First-principles data

At the HSE06 level, InPd2Sr in R-3m shows a lowest optical phonon at the zone centre (negative if imaginary) of 75.44 cm⁻¹.
According to PET-MAD-S 1.6 (machine-learned potential), BaMgGaSn2 in I-4m2 has a lowest optical phonon at the zone centre (negative if imaginary) of 17.85 cm⁻¹.
According to r2SCAN+D3(BJ), AsFO in P-1 (P = 4 GPa) has a lowest optical phonon at the zone centre (negative if imaginary) of -263.4 cm⁻¹.
At the GFN1-xTB (tight binding) level, Al5P4Sb in I-4 shows a lowest optical phonon at the zone centre (negative if imaginary) of 91.26 cm⁻¹.
According to BEEF-vdW, CdPbSe4Sn2 in P2/m has a lowest optical phonon at the zone centre (negative if imaginary) of -26.46 cm⁻¹.
At the PBEsol level, InAl2P2Sb in P3m1 shows a lowest optical phonon at the zone centre (negative if imaginary) of 38.74 cm⁻¹.
At the PBEsol level, Al4As3InN2 in I-4m2 shows a lowest optical phonon at the zone centre (negative if imaginary) of 41.83 cm⁻¹.
According to PBEsol, In2Te3 in P21/m (fixed Sc2Te3 cell) has a lowest optical phonon at the zone centre (negative if imaginary) of 23.89 cm⁻¹.
At the PBEsol level, O2Si in Ama2 shows a lowest optical phonon at the zone centre (negative if imaginary) of 31.13 cm⁻¹.
According to r2SCAN+rVV10, BiSc3SeTe5 in Cm ((100) in-plane biaxial strain of +2%) has a lowest optical phonon at the zone centre (negative if imaginary) of 43.15 cm⁻¹.
At the PBEsol level, ScTl2InCl6 in R3 (+3% uniaxial strain along [1-100], other dimensions held) shows a lowest optical phonon at the zone centre (negative if imaginary) of 31.04 cm⁻¹, a mean electronic relative permittivity of 3.965 and a long-wavelength refractive index (mean over directions) of 1.991.
According to HSE06, BaCo2F6 in P-31m has a lowest optical phonon at the zone centre (negative if imaginary) of 82.92 cm⁻¹.
According to PBEsol, As2Cd2CsK in P4mm has a lowest optical phonon at the zone centre (negative if imaginary) of 53.70 cm⁻¹, a mean lattice thermal conductivity at 300 K of 1.568 W/(m K), a lattice thermal conductivity across the c axis at 300 K of 2.065 W/(m K), a lattice thermal conductivity along the c axis at 300 K of 0.575 W/(m K) and a mean lattice thermal conductivity at 300 K with a single isotope of each element of 1.572 W/(m K).
According to HISS, CTaZr3 in Pm-3m (fixed Ti3TaC cell) has a lowest optical phonon at the zone centre (negative if imaginary) of 185.0 cm⁻¹.
At the r²SCAN level, Se4SnZn2 in I-4 shows a lowest optical phonon at the zone centre (negative if imaginary) of 71.77 cm⁻¹.
At the r²SCAN level, BaSnF6 in R-3m (+2% uniaxial strain along [11-20]) shows a lowest optical phonon at the zone centre (negative if imaginary) of -47.44 cm⁻¹, a mean electronic relative permittivity of 2.269 and a long-wavelength refractive index (mean over directions) of 1.506.